Computed values

According to r2SCAN, an In atom (bonded to 5 O at 2.08 to 2.25 Å) in a-In-Ga-O (cation ratio In:Ga = 3:1) (non-defective cell, melt-quench realization 7) (remark: such values missed their lab check, which had only other elements; a learned potential made the glass) has a ¹¹⁵In quadrupolar coupling constant C_Q of 313 MHz and an EFG tensor asymmetry of 0.54.